DFT results

According to r2SCAN+rVV10, an O atom (bonded to As and 2 Ga of the surface) of reacted O3 (split into O2 (on As and Ga) and O (on As and Ga)) on clean In0.5Ga0.5As(110) (coverage = 0.69/nm2) (remark: the alloy is an ordered stand-in; other products may be lower) has an adsorbate–surface O–As bond length of 1.85 Å, a smallest r(O–Ga) to a substrate atom of 1.90 Å, a distance from O to the farthest surface Ga atom bonded to it of 2.11 Å and a vertical position with respect to the top non-H surface atom prior to adsorption of -1.2 Å.